Computed values

SrNi2Al3 (space group #63) was studied in r²SCAN, where its formation energy from the elements equals -0.52 eV/atom.

Within r²SCAN, the 99Ru Mössbauer spectrum of Y2Ru2Si2C (space group C2/m) is found to have a Ru Mössbauer isomer shift with respect to ruthenium metal of -0.08 mm/s, a Ru quadrupole interaction eQV_zz of -0.22 mm/s, a Ru-site Vzz of -2.90 ×10²¹ V/m² and a ηQ(Ru) of 0.78.

Within r²SCAN, TiWMn (space group #107) is found to have a NN W–Mn separation of 2.55 angstrom and a NN Ti–Mn separation of 2.61 angstrom.

Within r²SCAN, ordered Zr0.25Ti0.75 (space group #25) is found to have an ε″ (interband, 0.5 eV) of 46, an ε″ (interband, 0.75 eV) of 53, an ε″ (interband, 1 eV) of 46, an ε″ (interband, 1.25 eV) of 41, an ε″ (interband, 1.5 eV) of 32 and an ε″ (interband, 2 eV) of 32.

VMo5B4 (space group P4/m) was studied in r²SCAN, where its optical dielectric constant (real part, 633 nm) equals -4.1 and its imaginary part of the dielectric function at 633 nm equals 22.

TaW7 (space group P4/mmm) was studied in r²SCAN, where its 5d orbital population per Ta atom (occupied states) equals 4.0, its tantalum 5d band centre (filled states only, Fermi level at zero) equals -2.77 eV, its 5d orbital population per W atom (occupied states) equals 4.9 and its tungsten 5d band centre (filled states only, Fermi level at zero) equals -2.98 eV.

Sc4GeTe3 (space group I4/mmm) was studied in r²SCAN (remark: metallic, and in good metals electrons carry most of the heat), where its ratio of bulk to shear moduli (K/G) equals 1.64, its longitudinal sound velocity vL equals 4.78 km s⁻¹, its shear wave velocity equals 2.78 km s⁻¹, its Debye sound velocity vD equals 3.08 km s⁻¹, its Debye temp. equals 316 K and its minimum lattice contribution to the thermal conductivity equals 0.68 W/(m·K).

Within r²SCAN, CeZnSbN (space group #129) is found to have a volume of 20.2 Å3/atom.